Calculated properties

| Formula | Space group | Method | g(EF) [per eV per atom] |
|---|---|---|---|
| ScPdGa₅ | P4/mmm, tetragonal | r²SCAN | 0.32 |
| Nb₁₂In₃Si | Pmmm, orthorhombic | r²SCAN | 1.36 |